Simulation summary

compound & case & functional & remark & O 1s BE shift (initial state only) vs. mean O BE of the defect-free film [eV] & initial-state contribution to the O 1s binding energy shift, referenced to the same atom with no defect present [eV] \\
\hline
a-InGaZnO$_{4}$ (low density, 4.75 g/cc) & O atom (bonded to 2 In and 1 Ga; 3.56 Å from the defect) at interstitial H (charge -1; as H on metal; nearest metals In at 1.7 Å, Zn at 2.8 Å, Ga at 3.6 Å and Ga at 3.8 Å) & DFT (r2SCAN) & not checked against measurements; a learned potential made the glass; usually not the lowest form at this charge; without the cell's charged background, about 0.2 eV higher per unit of positive charge; with the core hole its sign may differ & 0.09 & -0.10 \\
a-In–Ga–Zn–O with cation ratio In:Ga:Zn = 5:1:3 & O atom (bonded to 2 In and 2 Zn; 3.07 Å from the defect) at an O vacancy holding one H (charge +1; as H on metal; the missing O was bonded to 3 In and 1 Zn; nearest metals Zn at 1.6 Å, In at 2.1 Å, In at 2.6 Å, Zn at 3.0 Å and In at 3.0 Å) & DFT (r2SCAN) & not checked against measurements; a learned potential made the glass; without the cell's charged background, about 0.2 eV higher per unit of positive charge; with the core hole its sign may differ & -0.30 & -0.28 \\
amorphous In-Ga-Zn oxide (In:Ga:Zn = 4:2:3) & O atom (bonded to 2 In and 1 Zn; 3.01 Å from the defect) at interstitial H (charge +1; as a hydroxyl; nearest metals Zn at 2.5 Å, Zn at 2.7 Å, Zn at 2.8 Å, In at 2.9 Å and Ga at 3.6 Å) & DFT (r2SCAN) & not checked against measurements; a learned potential made the glass; without the cell's charged background, about 0.2 eV higher per unit of positive charge; with the core hole its sign may differ & -0.82 & 0.13 \\
a-In–Ga–Zn–O with cation ratio In:Ga:Zn = 2:1:1 & O atom (bonded to 2 In and 1 Zn; 3.81 Å from the defect) at an O vacancy holding one H (charge +1; as H on metal; the missing O was bonded to 2 In and 2 Zn; nearest metals Zn at 1.8 Å, Zn at 2.0 Å, In at 2.3 Å, In at 2.6 Å and Ga at 3.4 Å) & DFT (r2SCAN) & not checked against measurements; a learned potential made the glass; without the cell's charged background, about 0.2 eV higher per unit of positive charge; with the core hole its sign may differ & -0.31 & 0.16 \\
amorphous In-Zn oxide (In:Zn = 1:1) & O atom (bonded to 2 In and 2 Zn; 2.78 Å from the defect) at an O vacancy (charge 0; the missing O was bonded to 1 In and 3 Zn; nearest metals Zn at 1.4 Å, Zn at 1.8 Å, Zn at 1.9 Å, In at 2.3 Å and Zn at 3.0 Å) & DFT (r2SCAN) & not checked against measurements; a learned potential made the glass; with the core hole its sign may differ & 0.16 & 0.21 \\
amorphous In-Ga oxide (In:Ga = 1:1) & O atom (bonded to 1 In and 2 Ga; 3.11 Å from the defect) at interstitial H (charge -1; as H on metal; nearest metals In at 1.9 Å, In at 2.3 Å, In at 2.7 Å, In at 3.2 Å and Ga at 3.4 Å) & DFT (r2SCAN) & not checked against measurements; a learned potential made the glass; usually not the lowest form at this charge; without the cell's charged background, about 0.2 eV higher per unit of positive charge; with the core hole its sign may differ & 0.33 & -0.05 \\
a-In–Ga–Zn–O with cation ratio In:Ga:Zn = 1:4:1 & O atom (bonded to 2 In and 1 Ga; 4.00 Å from the defect) at an O vacancy (charge +2; the missing O was bonded to 1 In and 2 Ga; nearest metals In at 2.2 Å, Ga at 2.7 Å, Ga at 2.8 Å, In at 3.3 Å and Ga at 3.5 Å) & DFT (r2SCAN) & not checked against measurements; a learned potential made the glass; without the cell's charged background, about 0.2 eV higher per unit of positive charge; with the core hole its sign may differ & -1.02 & -0.08 \\
amorphous ternary oxide containing gallium and zinc in a mole ratio of 5 to 1 & O atom (bonded to 3 Ga; 2.78 Å from the defect) at an O vacancy holding one H (charge -1; as H on metal; the missing O was bonded to 3 Ga; nearest metals Ga at 1.5 Å, Ga at 1.7 Å, Ga at 1.9 Å, Ga at 3.3 Å and Ga at 3.5 Å) & DFT (r2SCAN) & not checked against measurements; a learned potential made the glass; metals trap two of the electrons, and in HSE06 such forms are almost never as stable as charge +1; without the cell's charged background, about 0.2 eV higher per unit of positive charge; with the core hole its sign may differ & -0.11 & -0.13 \\
a-In–Ga–Zn–O with cation ratio In:Ga:Zn = 5:1:6 & O atom (bonded to 1 In and 3 Zn; 3.06 Å from the defect) at interstitial H (charge +1; as a hydroxyl; nearest metals Zn at 2.2 Å, Zn at 2.3 Å, Zn at 2.4 Å, In at 2.8 Å and In at 2.9 Å) & DFT (r2SCAN) & not checked against measurements; a learned potential made the glass; without the cell's charged background, about 0.2 eV higher per unit of positive charge; with the core hole its sign may differ & 0.14 & 0.10 \\
amorphous ternary oxide containing indium and gallium in a mole ratio of 1 to 2 & O atom (bonded to 1 In and 2 Ga; 3.25 Å from the defect) at an O vacancy (charge +2; the missing O was bonded to 1 In and 2 Ga; nearest metals Ga at 1.7 Å, Ga at 1.9 Å, In at 2.2 Å, In at 3.2 Å and Ga at 3.5 Å) & DFT (r2SCAN) & not checked against measurements; a learned potential made the glass; without the cell's charged background, about 0.2 eV higher per unit of positive charge; with the core hole its sign may differ & -0.03 & -0.23 \\
a-In–Ga–Zn–O with cation ratio In:Ga:Zn = 1:1:2 & O atom (bonded to 1 In, 1 Ga and 1 Zn; 1.95 Å from the defect) at interstitial H (charge +1; as a hydroxyl; nearest metals Ga at 2.3 Å, Zn at 2.4 Å, Ga at 2.7 Å, Zn at 2.9 Å and Ga at 3.6 Å) & DFT (r2SCAN) & not checked against measurements; a learned potential made the glass; without the cell's charged background, about 0.2 eV higher per unit of positive charge; with the core hole its sign may differ & -0.17 & 0.19 \\
amorphous ternary oxide containing indium and zinc in a mole ratio of 2 to 1 & O atom (bonded to 2 In and 2 Zn; 3.74 Å from the defect) at an O vacancy holding two H (charge 0; as two H on metals; the missing O was bonded to 2 In and 2 Zn; nearest metals In at 2.1 Å, Zn at 2.2 Å, Zn at 2.3 Å, In at 2.3 Å and Zn at 3.3 Å) & DFT (r2SCAN) & not checked against measurements; a learned potential made the glass; with the core hole its sign may differ & -0.03 & -0.28 \\
a-In–Ga–Zn–O with cation ratio In:Ga:Zn = 1:2:1 & O atom (bonded to 3 Ga; 2.56 Å from the defect) at interstitial H (charge +1; as a hydroxyl; nearest metals In at 2.7 Å, Ga at 2.9 Å, In at 2.9 Å, Ga at 3.2 Å and Ga at 3.3 Å) & DFT (r2SCAN) & not checked against measurements; a learned potential made the glass; includes a lasting rearrangement of the glass; without the cell's charged background, about 0.2 eV higher per unit of positive charge; with the core hole its sign may differ & 0.44 & 0.66 \\
amorphous ternary oxide containing indium and zinc in a mole ratio of 1 to 3 & O atom (bonded to 1 In and 3 Zn; 3.17 Å from the defect) at interstitial H (charge -1; as a hydroxyl; nearest metals In at 2.3 Å, Zn at 2.4 Å, Zn at 2.6 Å, In at 2.7 Å and Zn at 2.7 Å) & DFT (r2SCAN) & not checked against measurements; a learned potential made the glass; it may ionize in a larger cell; metals trap two of the electrons, and in HSE06 such forms are almost never as stable as charge +1; without the cell's charged background, about 0.2 eV higher per unit of positive charge; with the core hole its sign may differ & 0.79 & 0.18 \\
Ga$_{2}$O$_{3}$ in the amorphous phase & O atom (bonded to 3 Ga; 2.89 Å from the defect) at interstitial H (charge -1; as H on metal; nearest metals Ga at 1.6 Å, Ga at 2.8 Å, Ga at 2.9 Å, Ga at 3.0 Å and Ga at 3.2 Å) & DFT (r2SCAN) & not checked against measurements; a learned potential made the glass; usually not the lowest form at this charge; without the cell's charged background, about 0.2 eV higher per unit of positive charge; with the core hole its sign may differ & -0.15 & -0.37 \\
a-In–Ga–Zn–O with cation ratio In:Ga:Zn = 2:1:2 & O atom (bonded to 1 In, 2 Ga and 1 Zn; to 2 Ga and 1 Zn without the defect; 2.87 Å from the defect) at an O vacancy holding one H (charge -1; as H on metal; the missing O was bonded to 3 In and 1 Ga; nearest metals Ga at 1.6 Å, In at 2.2 Å, In at 2.4 Å, In at 2.5 Å and Ga at 3.4 Å) & DFT (r2SCAN) & not checked against measurements; a learned potential made the glass; it may ionize in a larger cell; metals trap two of the electrons, and in HSE06 such forms are almost never as stable as charge +1; includes a lasting rearrangement of the glass; without the cell's charged background, about 0.2 eV higher per unit of positive charge; with the core hole its sign may differ & 0.46 & 0.56 \\